Relaxed structures from a DFT study of SiCl4 adsorbed on Co/Si-terminated CoSi(100) precovered with 2.6 acac per nm²

They can include metastable forms and reference structures, such as a clean host or a free molecule. Learned potentials proposed many of the starting structures, and made any amorphous part.

A slab (C20Cl4Co64H28O8Si65), relaxed in rev-vdW-DF2 with the first 64 atoms held:
189
Lattice="12.4992 0 0 0 12.4992 0 0 0 27.5" pbc="T T F"
Co 0 2.219 6
Co 6.25 2.219 6
Co 3.125 5.344 6
Co 9.374 5.344 6
Co 0 8.469 6
Co 6.25 8.469 6
Co 3.125 11.594 6
Co 9.374 11.594 6
Si 0.983 0 6.055
Si 7.232 0 6.055
Si 4.107 3.125 6.055
Si 10.357 3.125 6.055
Si 0.983 6.25 6.055
Si 7.232 6.25 6.055
Si 4.107 9.374 6.055
Si 10.357 9.374 6.055
Si 4.687 0.58 6.874
Si 10.937 0.58 6.874
Co 2.468 1.562 6.929
Co 8.718 1.562 6.929
Si 1.562 3.704 6.874
Si 7.812 3.704 6.874
Co 5.593 4.687 6.929
Co 11.842 4.687 6.929
Si 4.687 6.829 6.874
Si 10.937 6.829 6.874
Co 2.468 7.812 6.929
Co 8.718 7.812 6.929
Si 1.562 9.954 6.874
Si 7.812 9.954 6.874
Co 5.593 10.937 6.929
Co 11.842 10.937 6.929
Co 4.687 2.468 8.21
Co 10.937 2.468 8.21
Co 1.562 5.593 8.21
Co 7.812 5.593 8.21
Co 4.687 8.718 8.21
Co 10.937 8.718 8.21
Co 1.562 11.842 8.21
Co 7.812 11.842 8.21
Si 0.58 1.562 8.264
Si 6.829 1.562 8.264
Si 3.704 4.687 8.264
Si 9.954 4.687 8.264
Si 0.58 7.812 8.264
Si 6.829 7.812 8.264
Si 3.704 10.937 8.264
Si 9.954 10.937 8.264
Co 5.344 0 9.138
Co 11.594 0 9.138
Si 3.125 0.983 9.084
Si 9.374 0.983 9.084
Co 2.219 3.125 9.138
Co 8.469 3.125 9.138
Si 0 4.107 9.084
Si 6.25 4.107 9.084
Co 5.344 6.25 9.138
Co 11.594 6.25 9.138
Si 3.125 7.232 9.084
Si 9.374 7.232 9.084
Co 2.219 9.374 9.138
Co 8.469 9.374 9.138
Si 0 10.357 9.084
Si 6.25 10.357 9.084
Co 0.005 2.22 10.413
Co 6.271 2.219 10.419
Co 3.141 5.361 10.419
Co 9.386 5.356 10.418
Co 0.013 8.46 10.422
Co 6.244 8.458 10.432
Co 3.143 11.604 10.403
Co 9.398 11.615 10.42
Si 0.988 0.011 10.46
Si 7.241 0.003 10.485
Si 4.106 3.125 10.492
Si 10.347 3.124 10.508
Si 7.234 6.248 10.5
Si 0.977 6.251 10.497
Si 4.101 9.335 10.543
Si 10.356 9.358 10.5
Si 4.711 0.576 11.264
Si 10.952 0.568 11.3
Si 1.567 3.672 11.31
Si 7.825 3.694 11.323
Co 5.6 4.648 11.294
Co 11.838 4.644 11.309
Si 4.698 6.829 11.301
Si 10.934 6.812 11.299
Co 8.733 7.79 11.348
Si 1.57 9.937 11.291
Si 7.846 9.927 11.311
Co 11.846 10.898 11.29
Co 2.493 1.546 11.355
Co 8.737 1.561 11.39
Co 2.49 7.784 11.389
Co 5.61 10.849 11.353
Co 1.594 11.868 12.515
Co 7.866 11.853 12.547
Co 4.726 2.492 12.605
Co 10.971 2.472 12.626
Co 1.575 5.537 12.555
Co 7.849 5.579 12.586
Co 10.987 8.718 12.623
Si 3.687 11.005 12.712
Si 0.587 1.564 12.753
Si 6.849 1.577 12.796
Si 6.888 7.781 12.847
Co 4.712 8.68 12.826
Si 9.987 10.939 12.835
Si 3.711 4.618 12.869
Si 9.966 4.663 12.897
Si 0.62 7.814 12.863
Co 5.351 6.172 13.332
Co 11.621 6.197 13.336
Co 5.394 12.46 13.279
Si 0.11 10.32 13.425
Co 11.655 12.426 13.381
Co 2.174 2.997 13.515
Si 6.29 4.064 13.547
Si 3.186 6.988 13.531
Co 8.523 9.289 13.462
Co 2.241 9.381 13.473
Si 6.415 10.324 13.506
Si 3.324 0.881 13.577
Si 9.563 0.879 13.622
Co 8.396 3.062 13.553
Si 0.062 4.059 13.574
Si 9.484 7.143 13.64
C 4.804 9.138 14.936
O 5.639 10.304 15.031
O 2.825 0.845 15.226
C 1.832 1.84 15.204
C 8.08 1.943 15.241
O 2.729 7.154 15.184
C 3.39 9.482 15.225
H 0.276 0.333 15.286
O 9.151 1.032 15.291
O 8.533 9.797 15.336
H 6.686 0.294 15.387
O 0.144 4.249 15.444
O 6.18 4.218 15.393
O 9.181 6.931 15.38
C 2.372 8.504 15.36
C 2.274 3.187 15.569
C 8.385 3.337 15.611
H 6.524 8.01 15.61
H 4.987 7.084 15.731
H 3.216 10.477 15.651
C 0.554 1.279 15.8
C 6.853 1.283 15.845
H 5.933 1.874 15.768
H 12.2 1.964 15.776
C 5.449 8.077 15.831
H 3.285 3.279 15.977
C 1.325 4.149 15.991
C 7.312 4.172 16.039
H 0.32 8.164 15.96
H 9.36 3.506 16.08
H 11.503 5.919 16.225
C 1.218 8.697 16.306
C 9.948 7.351 16.387
C 9.136 9.73 16.438
H 0.974 9.764 16.406
H 0.776 1.004 16.847
H 9.248 11.832 16.826
H 7.078 1.107 16.913
H 7.491 6.09 16.932
H 5.34 8.399 16.886
C 9.936 8.628 16.886
H 1.211 6.052 16.973
C 10.809 6.298 16.994
C 1.623 5.052 17.139
C 7.372 5.04 17.248
H 2.705 5.125 17.306
H 10.207 5.428 17.296
H 1.492 8.312 17.307
C 8.967 10.91 17.36
H 7.899 11.007 17.614
H 6.414 4.969 17.785
H 10.527 8.799 17.786
Cl 4.889 11.533 17.776
H 8.195 4.767 17.919
H 11.379 6.666 17.856
H 1.159 4.626 18.047
H 9.547 10.809 18.285
Cl 3.528 1.937 18.687
Cl 1.762 11.62 18.9
Si 3.626 12.435 19.075
Cl 4.282 12.169 20.989

A slab (C20Cl4Co64H28O8Si65), relaxed in rev-vdW-DF2 with the first 64 atoms held:
189
Lattice="12.4992 0 0 0 12.4992 0 0 0 27.5" pbc="T T F"
Co 0 2.219 6
Co 6.25 2.219 6
Co 3.125 5.344 6
Co 9.374 5.344 6
Co 0 8.469 6
Co 6.25 8.469 6
Co 3.125 11.594 6
Co 9.374 11.594 6
Si 0.983 0 6.055
Si 7.232 0 6.055
Si 4.107 3.125 6.055
Si 10.357 3.125 6.055
Si 0.983 6.25 6.055
Si 7.232 6.25 6.055
Si 4.107 9.374 6.055
Si 10.357 9.374 6.055
Si 4.687 0.58 6.874
Si 10.937 0.58 6.874
Co 2.468 1.562 6.929
Co 8.718 1.562 6.929
Si 1.562 3.704 6.874
Si 7.812 3.704 6.874
Co 5.593 4.687 6.929
Co 11.842 4.687 6.929
Si 4.687 6.829 6.874
Si 10.937 6.829 6.874
Co 2.468 7.812 6.929
Co 8.718 7.812 6.929
Si 1.562 9.954 6.874
Si 7.812 9.954 6.874
Co 5.593 10.937 6.929
Co 11.842 10.937 6.929
Co 4.687 2.468 8.21
Co 10.937 2.468 8.21
Co 1.562 5.593 8.21
Co 7.812 5.593 8.21
Co 4.687 8.718 8.21
Co 10.937 8.718 8.21
Co 1.562 11.842 8.21
Co 7.812 11.842 8.21
Si 0.58 1.562 8.264
Si 6.829 1.562 8.264
Si 3.704 4.687 8.264
Si 9.954 4.687 8.264
Si 0.58 7.812 8.264
Si 6.829 7.812 8.264
Si 3.704 10.937 8.264
Si 9.954 10.937 8.264
Co 5.344 0 9.138
Co 11.594 0 9.138
Si 3.125 0.983 9.084
Si 9.374 0.983 9.084
Co 2.219 3.125 9.138
Co 8.469 3.125 9.138
Si 0 4.107 9.084
Si 6.25 4.107 9.084
Co 5.344 6.25 9.138
Co 11.594 6.25 9.138
Si 3.125 7.232 9.084
Si 9.374 7.232 9.084
Co 2.219 9.374 9.138
Co 8.469 9.374 9.138
Si 0 10.357 9.084
Si 6.25 10.357 9.084
Co 0.005 2.219 10.413
Co 6.271 2.219 10.419
Co 3.142 5.361 10.419
Co 9.386 5.356 10.417
Co 0.013 8.46 10.422
Co 6.244 8.459 10.432
Co 3.143 11.603 10.404
Co 9.398 11.615 10.42
Si 0.988 0.01 10.46
Si 7.241 0.003 10.486
Si 4.106 3.124 10.491
Si 10.347 3.123 10.508
Si 7.234 6.248 10.5
Si 0.978 6.252 10.495
Si 4.101 9.335 10.543
Si 10.356 9.358 10.5
Si 4.711 0.575 11.264
Si 10.952 0.568 11.3
Si 1.567 3.672 11.309
Si 7.825 3.694 11.322
Co 5.6 4.647 11.293
Co 11.837 4.644 11.308
Si 4.698 6.829 11.3
Si 10.933 6.812 11.299
Co 8.733 7.79 11.347
Si 1.571 9.937 11.292
Si 7.846 9.926 11.311
Co 11.847 10.898 11.29
Co 2.492 1.546 11.355
Co 8.737 1.561 11.391
Co 2.49 7.784 11.389
Co 5.61 10.848 11.354
Co 1.594 11.868 12.517
Co 7.866 11.852 12.548
Co 4.725 2.491 12.602
Co 10.971 2.473 12.626
Co 1.575 5.538 12.553
Co 7.849 5.579 12.586
Co 10.987 8.718 12.623
Si 3.687 11.005 12.714
Si 0.588 1.564 12.755
Si 6.848 1.576 12.795
Si 6.89 7.78 12.848
Co 4.713 8.679 12.826
Si 9.987 10.939 12.834
Si 3.711 4.618 12.865
Si 9.966 4.663 12.897
Si 0.62 7.814 12.863
Co 5.351 6.172 13.331
Co 11.621 6.197 13.335
Co 5.394 12.46 13.28
Si 0.111 10.32 13.427
Co 11.655 12.425 13.381
Co 2.174 2.998 13.514
Si 6.288 4.062 13.543
Si 3.187 6.987 13.528
Co 8.525 9.285 13.463
Co 2.241 9.38 13.474
Si 6.417 10.323 13.507
Si 3.324 0.881 13.578
Si 9.563 0.879 13.623
Co 8.393 3.063 13.554
Si 0.063 4.06 13.571
Si 9.484 7.142 13.642
C 4.805 9.134 14.937
O 5.64 10.3 15.032
O 2.828 0.852 15.229
C 1.836 1.847 15.207
C 8.079 1.942 15.241
O 2.732 7.15 15.182
C 3.39 9.477 15.227
H 0.277 0.343 15.294
O 9.155 1.037 15.292
O 8.557 9.792 15.337
H 6.695 0.285 15.384
O 6.167 4.209 15.388
O 0.15 4.262 15.442
O 9.19 6.907 15.383
C 2.373 8.498 15.361
C 2.279 3.195 15.565
C 8.375 3.338 15.611
H 6.526 8.009 15.612
H 4.99 7.079 15.727
H 3.216 10.472 15.656
C 0.558 1.289 15.806
C 6.855 1.276 15.843
H 5.932 1.861 15.766
H 12.205 1.975 15.782
C 5.45 8.073 15.831
H 3.291 3.29 15.968
C 1.332 4.161 15.986
C 7.294 4.163 16.041
H 0.325 8.145 15.965
H 9.347 3.513 16.085
H 11.421 5.794 16.293
C 1.22 8.686 16.309
C 9.949 7.325 16.396
C 9.179 9.721 16.428
H 0.968 9.752 16.407
H 9.3 11.828 16.795
H 0.781 1.016 16.854
H 7.08 1.099 16.911
H 5.338 8.392 16.887
C 9.964 8.609 16.877
H 1.139 6.03 17.025
H 7.511 6.067 16.953
C 10.762 6.256 17.044
C 1.641 5.065 17.131
H 2.724 5.223 17.214
C 7.34 5.02 17.259
H 1.497 8.304 17.31
C 9.043 10.909 17.346
H 10.111 5.445 17.405
H 7.986 11.005 17.643
H 6.361 4.983 17.759
H 10.556 8.775 17.777
Cl 4.925 11.507 17.783
H 11.359 6.636 17.883
H 8.128 4.714 17.956
H 1.292 4.58 18.061
H 9.66 10.817 18.248
Cl 3.582 1.93 18.66
Cl 1.793 11.627 18.886
Si 3.661 12.43 19.066
Cl 4.301 12.176 20.988

A slab (C20Cl4Co64H28O8Si65), relaxed in rev-vdW-DF2 with the first 64 atoms held:
189
Lattice="12.4992 0 0 0 12.4992 0 0 0 27.5" pbc="T T F"
Co 0 2.219 6
Co 6.25 2.219 6
Co 3.125 5.344 6
Co 9.374 5.344 6
Co 0 8.469 6
Co 6.25 8.469 6
Co 3.125 11.594 6
Co 9.374 11.594 6
Si 0.983 0 6.055
Si 7.232 0 6.055
Si 4.107 3.125 6.055
Si 10.357 3.125 6.055
Si 0.983 6.25 6.055
Si 7.232 6.25 6.055
Si 4.107 9.374 6.055
Si 10.357 9.374 6.055
Si 4.687 0.58 6.874
Si 10.937 0.58 6.874
Co 2.468 1.562 6.929
Co 8.718 1.562 6.929
Si 1.562 3.704 6.874
Si 7.812 3.704 6.874
Co 5.593 4.687 6.929
Co 11.842 4.687 6.929
Si 4.687 6.829 6.874
Si 10.937 6.829 6.874
Co 2.468 7.812 6.929
Co 8.718 7.812 6.929
Si 1.562 9.954 6.874
Si 7.812 9.954 6.874
Co 5.593 10.937 6.929
Co 11.842 10.937 6.929
Co 4.687 2.468 8.21
Co 10.937 2.468 8.21
Co 1.562 5.593 8.21
Co 7.812 5.593 8.21
Co 4.687 8.718 8.21
Co 10.937 8.718 8.21
Co 1.562 11.842 8.21
Co 7.812 11.842 8.21
Si 0.58 1.562 8.264
Si 6.829 1.562 8.264
Si 3.704 4.687 8.264
Si 9.954 4.687 8.264
Si 0.58 7.812 8.264
Si 6.829 7.812 8.264
Si 3.704 10.937 8.264
Si 9.954 10.937 8.264
Co 5.344 0 9.138
Co 11.594 0 9.138
Si 3.125 0.983 9.084
Si 9.374 0.983 9.084
Co 2.219 3.125 9.138
Co 8.469 3.125 9.138
Si 0 4.107 9.084
Si 6.25 4.107 9.084
Co 5.344 6.25 9.138
Co 11.594 6.25 9.138
Si 3.125 7.232 9.084
Si 9.374 7.232 9.084
Co 2.219 9.374 9.138
Co 8.469 9.374 9.138
Si 0 10.357 9.084
Si 6.25 10.357 9.084
Co 0.005 2.221 10.413
Co 6.27 2.221 10.419
Co 3.14 5.361 10.422
Co 9.387 5.356 10.418
Co 0.013 8.458 10.422
Co 6.244 8.457 10.432
Co 3.144 11.604 10.401
Co 9.399 11.614 10.418
Si 0.988 0.012 10.456
Si 7.241 0.004 10.483
Si 4.105 3.128 10.495
Si 10.347 3.125 10.508
Si 0.978 6.249 10.503
Si 7.233 6.247 10.499
Si 4.101 9.334 10.541
Si 10.356 9.358 10.499
Si 4.713 0.579 11.26
Si 10.951 0.568 11.3
Si 1.567 3.673 11.315
Si 7.824 3.694 11.323
Co 5.598 4.649 11.299
Co 11.839 4.644 11.312
Si 4.696 6.827 11.305
Si 10.936 6.811 11.299
Co 8.733 7.789 11.347
Si 1.57 9.934 11.289
Si 7.845 9.928 11.307
Co 5.609 10.85 11.348
Co 11.844 10.898 11.29
Co 2.493 1.547 11.355
Co 8.736 1.56 11.388
Co 2.489 7.784 11.393
Co 1.593 11.864 12.505
Co 7.866 11.854 12.543
Co 4.727 2.496 12.61
Co 10.969 2.47 12.624
Co 1.574 5.534 12.569
Co 7.849 5.578 12.584
Co 10.987 8.716 12.622
Si 0.584 1.564 12.746
Si 3.688 11.003 12.707
Si 6.85 1.578 12.797
Si 6.885 7.782 12.84
Co 4.711 8.684 12.823
Si 9.987 10.938 12.837
Si 3.709 4.615 12.887
Si 9.967 4.661 12.897
Si 0.619 7.812 12.867
Co 5.348 6.174 13.339
Co 11.621 6.194 13.341
Co 5.395 12.461 13.274
Si 0.11 10.318 13.423
Co 11.657 12.424 13.382
Co 2.167 2.988 13.526
Si 3.184 6.994 13.538
Co 8.52 9.292 13.453
Co 2.242 9.387 13.476
Si 6.413 10.329 13.503
Si 3.325 0.875 13.555
Si 9.561 0.874 13.622
Co 8.402 3.058 13.551
Si 0.057 4.055 13.59
Si 6.295 4.068 13.556
Si 9.482 7.14 13.627
C 4.812 9.152 14.933
O 5.645 10.317 15.031
H 0.25 0.284 15.244
O 2.801 0.806 15.193
C 1.806 1.798 15.187
C 8.083 1.937 15.242
O 2.725 7.18 15.194
C 3.401 9.502 15.225
O 9.143 1.012 15.29
O 8.48 9.797 15.324
H 6.664 0.306 15.391
O 6.214 4.236 15.404
O 9.165 6.977 15.365
C 2.377 8.533 15.366
O 0.114 4.196 15.464
C 2.245 3.135 15.586
C 8.408 3.325 15.611
H 6.532 8.021 15.597
H 4.997 7.089 15.707
H 3.239 10.498 15.654
C 0.534 1.218 15.781
C 6.847 1.295 15.846
H 5.938 1.901 15.765
H 12.18 1.902 15.789
C 5.456 8.083 15.818
H 3.247 3.212 16.022
C 1.284 4.077 16.03
C 7.356 4.186 16.033
H 0.319 8.242 15.975
H 9.389 3.482 16.072
H 11.658 6.193 16.054
C 1.236 8.738 16.325
C 9.955 7.405 16.352
C 9.035 9.733 16.45
H 1.028 9.81 16.452
H 0.771 0.91 16.817
H 1.833 5.977 16.759
H 7.067 1.119 16.915
H 7.434 6.126 16.901
C 10.928 6.4 16.857
H 5.344 8.394 16.875
C 9.877 8.661 16.894
H 9.232 11.803 16.947
H 10.439 5.436 17.059
C 1.582 4.984 17.172
C 7.451 5.073 17.226
H 1.503 8.316 17.313
C 8.781 10.892 17.377
H 7.697 11.072 17.416
H 11.464 6.749 17.749
H 2.435 4.623 17.758
H 8.355 4.885 17.816
H 0.698 5.089 17.815
H 10.467 8.845 17.794
Cl 4.043 12.451 17.769
H 6.56 4.914 17.854
H 9.166 10.72 18.39
Cl 5.457 9.927 19.425
Si 4.888 11.883 19.521
Cl 6.533 0.534 19.904
Cl 3.553 12.112 21.047

A slab (C20Cl4Co64H28O8Si65), relaxed in rev-vdW-DF2 with the first 64 atoms held:
189
Lattice="12.4992 0 0 0 12.4992 0 0 0 27.5" pbc="T T F"
Co 0 2.219 6
Co 6.25 2.219 6
Co 3.125 5.344 6
Co 9.374 5.344 6
Co 0 8.469 6
Co 6.25 8.469 6
Co 3.125 11.594 6
Co 9.374 11.594 6
Si 0.983 0 6.055
Si 7.232 0 6.055
Si 4.107 3.125 6.055
Si 10.357 3.125 6.055
Si 0.983 6.25 6.055
Si 7.232 6.25 6.055
Si 4.107 9.374 6.055
Si 10.357 9.374 6.055
Si 4.687 0.58 6.874
Si 10.937 0.58 6.874
Co 2.468 1.562 6.929
Co 8.718 1.562 6.929
Si 1.562 3.704 6.874
Si 7.812 3.704 6.874
Co 5.593 4.687 6.929
Co 11.842 4.687 6.929
Si 4.687 6.829 6.874
Si 10.937 6.829 6.874
Co 2.468 7.812 6.929
Co 8.718 7.812 6.929
Si 1.562 9.954 6.874
Si 7.812 9.954 6.874
Co 5.593 10.937 6.929
Co 11.842 10.937 6.929
Co 4.687 2.468 8.21
Co 10.937 2.468 8.21
Co 1.562 5.593 8.21
Co 7.812 5.593 8.21
Co 4.687 8.718 8.21
Co 10.937 8.718 8.21
Co 1.562 11.842 8.21
Co 7.812 11.842 8.21
Si 0.58 1.562 8.264
Si 6.829 1.562 8.264
Si 3.704 4.687 8.264
Si 9.954 4.687 8.264
Si 0.58 7.812 8.264
Si 6.829 7.812 8.264
Si 3.704 10.937 8.264
Si 9.954 10.937 8.264
Co 5.344 0 9.138
Co 11.594 0 9.138
Si 3.125 0.983 9.084
Si 9.374 0.983 9.084
Co 2.219 3.125 9.138
Co 8.469 3.125 9.138
Si 0 4.107 9.084
Si 6.25 4.107 9.084
Co 5.344 6.25 9.138
Co 11.594 6.25 9.138
Si 3.125 7.232 9.084
Si 9.374 7.232 9.084
Co 2.219 9.374 9.138
Co 8.469 9.374 9.138
Si 0 10.357 9.084
Si 6.25 10.357 9.084
Co 0.005 2.22 10.413
Co 6.27 2.221 10.419
Co 3.14 5.361 10.422
Co 9.387 5.356 10.418
Co 0.013 8.458 10.422
Co 6.244 8.457 10.432
Co 3.144 11.604 10.401
Co 9.399 11.614 10.418
Si 0.988 0.012 10.456
Si 7.241 0.004 10.483
Si 4.105 3.127 10.495
Si 10.347 3.124 10.508
Si 0.978 6.249 10.503
Si 7.233 6.247 10.499
Si 4.101 9.334 10.541
Si 10.356 9.357 10.499
Si 4.713 0.579 11.26
Si 10.951 0.568 11.299
Si 1.567 3.672 11.315
Si 7.824 3.693 11.324
Co 5.598 4.649 11.299
Co 11.839 4.643 11.312
Si 4.696 6.827 11.305
Si 10.936 6.811 11.299
Co 8.733 7.789 11.347
Si 1.57 9.934 11.289
Si 7.845 9.928 11.307
Co 5.609 10.85 11.348
Co 11.845 10.897 11.29
Co 2.493 1.547 11.355
Co 8.737 1.56 11.388
Co 2.489 7.784 11.393
Co 1.593 11.863 12.505
Co 7.867 11.854 12.543
Co 4.727 2.495 12.609
Co 10.969 2.469 12.624
Co 1.574 5.533 12.569
Co 7.849 5.577 12.585
Co 10.987 8.716 12.622
Si 0.584 1.563 12.747
Si 3.688 11.003 12.707
Si 6.85 1.578 12.797
Si 6.885 7.781 12.84
Co 4.711 8.683 12.822
Si 9.987 10.937 12.837
Si 3.709 4.615 12.886
Si 9.967 4.661 12.897
Si 0.619 7.812 12.866
Co 5.348 6.174 13.339
Co 11.621 6.194 13.341
Co 5.395 12.46 13.274
Si 0.11 10.317 13.423
Co 11.657 12.423 13.382
Co 2.167 2.987 13.526
Si 3.184 6.994 13.537
Co 8.52 9.291 13.453
Co 2.242 9.386 13.476
Si 6.414 10.328 13.503
Si 3.325 0.874 13.556
Si 9.561 0.874 13.622
Co 8.402 3.057 13.551
Si 0.057 4.054 13.59
Si 6.295 4.067 13.556
Si 9.482 7.14 13.627
C 4.812 9.151 14.932
O 5.646 10.316 15.031
H 0.251 0.282 15.244
O 2.802 0.805 15.194
C 1.807 1.797 15.188
C 8.084 1.936 15.242
O 2.726 7.179 15.193
C 3.402 9.5 15.225
O 9.145 1.013 15.29
O 8.483 9.797 15.324
H 6.669 0.303 15.392
O 6.211 4.233 15.403
O 9.165 6.976 15.365
C 2.377 8.532 15.365
O 0.114 4.194 15.463
C 2.245 3.134 15.588
C 8.407 3.325 15.611
H 6.532 8.021 15.597
H 4.998 7.086 15.701
H 3.239 10.496 15.654
C 0.535 1.216 15.781
C 6.849 1.292 15.846
H 5.939 1.896 15.764
H 12.18 1.901 15.789
C 5.457 8.081 15.815
H 3.247 3.211 16.024
C 1.285 4.076 16.029
C 7.352 4.184 16.033
H 0.32 8.239 15.975
H 9.388 3.483 16.073
H 11.652 6.18 16.058
C 1.236 8.736 16.324
C 9.956 7.404 16.352
C 9.042 9.734 16.449
H 1.026 9.808 16.45
H 0.772 0.909 16.816
H 1.813 5.983 16.758
H 7.069 1.119 16.915
H 7.446 6.123 16.9
C 10.924 6.395 16.861
H 5.342 8.388 16.873
C 9.882 8.66 16.892
H 9.253 11.803 16.942
H 10.429 5.434 17.066
C 1.58 4.986 17.169
C 7.445 5.071 17.227
H 1.504 8.317 17.313
C 8.797 10.896 17.373
H 7.714 11.083 17.414
H 2.443 4.636 17.748
H 6.545 4.923 17.845
H 8.34 4.872 17.827
H 0.701 5.076 17.822
H 11.462 6.743 17.751
H 10.474 8.844 17.79
Cl 4.06 12.418 17.766
H 9.182 10.723 18.386
Cl 5.506 9.895 19.398
Si 4.908 11.842 19.513
Cl 6.536 0.51 19.912
Cl 3.567 12.032 21.04
